Calculated properties

* NiIr$_{2}$O$_{6}$ in P4$_{2}$/mnm, no. 136: r2SCAN, with independent particles film's extinction coefficient k at 193 nm 1.42, film's refractive index n at 193 nm 2.06
* Tc$_{3}$Ge in P6$_{3}$/mmc, no. 194: r2SCAN, with independent particles film's extinction coefficient k at 193 nm 2.61, film's refractive index n at 193 nm 1.53, thickness for an optical density of 3 at 193 nm 41 nm
* Mn$_{4}$BeB$_{3}$ in Imm2, no. 44: r2SCAN, with independent particles film's extinction coefficient k at 193 nm 1.92, film's refractive index n at 193 nm 1.87, thickness for an optical density of 3 at 193 nm 55 nm
* Mg$_{5}$ZrTa$_{2}$N$_{8}$ in C2/m, no. 12: r2SCAN with the gap of HSE06, with independent particles film's extinction coefficient k at 193 nm 0.91, film's refractive index n at 193 nm 2.24
* Li$_{2}$ScZrSb$_{8}$O$_{15}$N in C2, no. 5: r2SCAN+rVV10 with the gap of HSE06, with independent particles film's extinction coefficient k at 193 nm 1.18, film's refractive index n at 193 nm 2.18
* Li$_{2}$SnSe$_{2}$Cl$_{2}$ in R$\bar{3}$m, no. 166: r2SCAN with the gap of HSE06, with independent particles film's extinction coefficient k at 193 nm 1.28, film's refractive index n at 193 nm 2.03
* hexagonal La$_{2}$O$_{2}$S: r2SCAN+rVV10 with the gap of HSE06, with independent particles film's extinction coefficient k at 193 nm 1.04, film's refractive index n at 193 nm 2.73
* Ca$_{2}$Al$_{3}$C$_{4}$ in C2/m, no. 12: r2SCAN with the gap of HSE06, with independent particles film's extinction coefficient k at 193 nm 1.44, film's refractive index n at 193 nm 2.55
* chalcopyrite AgInS$_{2}$ in I$\bar{4}$2d, no. 122: r2SCAN+rVV10 with the gap of HSE06, with independent particles film's extinction coefficient k at 193 nm 1.31, film's refractive index n at 193 nm 2.52
* Ti$_{3}$Ta$_{2}$V$_{4}$WO$_{20}$ in Cmm2, no. 35: r2SCAN+U with the gap of HSE06, with independent particles film's extinction coefficient k at 193 nm 1.25, film's refractive index n at 193 nm 2.25
* Ga$_{7}$Ti$_{2}$V$_{7}$O$_{32}$ in P1, no. 1: r2SCAN with the gap of HSE06, with independent particles film's extinction coefficient k at 193 nm 1.19, film's refractive index n at 193 nm 2.19
* Cu$_{3}$GeS$_{4}$ in P$\bar{4}$3m, no. 215: r2SCAN+rVV10, with independent particles film's extinction coefficient k at 193 nm 1.61, film's refractive index n at 193 nm 2.29
* As$_{2}$O$_{2}$S in P2$_{1}$/c, no. 14: r2SCAN+rVV10 with the gap of HSE06, with independent particles film's extinction coefficient k at 193 nm 1.46, film's refractive index n at 193 nm 2.45
* MoReSi$_{2}$ in P$\bar{6}$m2, no. 187: r2SCAN, with independent particles film's extinction coefficient k at 193 nm 2.61, film's refractive index n at 193 nm 2.83, thickness for an optical density of 3 at 193 nm 39 nm
* Sc$_{12}$Ni$_{6}$Ge in Im$\bar{3}$, no. 204: r2SCAN, with independent particles film's extinction coefficient k at 193 nm 1.77, film's refractive index n at 193 nm 0.97
* Gd$_{2}$RuN$_{3}$ in Immm, no. 71: r2SCAN, with independent particles film's extinction coefficient k at 193 nm 1.48, film's refractive index n at 193 nm 2.38
* BiCdO$_{2}$I in Pnma, no. 62: r2SCAN with the gap of HSE06, with independent particles film's extinction coefficient k at 193 nm 1.52, film's refractive index n at 193 nm 2.32
* CdV$_{2}$O$_{6}$ in C2/m, no. 12: r2SCAN+U with the gap of HSE06, with independent particles film's extinction coefficient k at 193 nm 1.13, film's refractive index n at 193 nm 2.47
* Ca2Dy2Ti2TaNbO8N4 in P1: r2SCAN with the gap of HSE06, with independent particles film's extinction coefficient k at 193 nm 1.16, film's refractive index n at 193 nm 2.27
* CdIn$_{7}$Ga$_{2}$ON$_{9}$ in Pmc2$_{1}$, no. 26: r2SCAN with the gap of HSE06, with independent particles film's extinction coefficient k at 193 nm 1.18, film's refractive index n at 193 nm 2.24
* CdAs$_{2}$Cl$_{2}$ in R$\bar{3}$m, no. 166: r2SCAN with the gap of HSE06, with independent particles film's extinction coefficient k at 193 nm 1.40, film's refractive index n at 193 nm 1.97
* As$_{2}$O$_{2}$Se in P1, no. 1: r2SCAN+rVV10 with the gap of HSE06, with independent particles film's extinction coefficient k at 193 nm 1.31, film's refractive index n at 193 nm 2.05
* W$_{2}$FeB$_{2}$ in P4/mbm, no. 127: r2SCAN, with independent particles film's extinction coefficient k at 193 nm 2.33, film's refractive index n at 193 nm 2.05, thickness for an optical density of 3 at 193 nm 45 nm
* Mn$_{3}$Ni$_{5}$ in Cmmm, no. 65: r2SCAN, with independent particles film's extinction coefficient k at 193 nm 1.88, film's refractive index n at 193 nm 0.98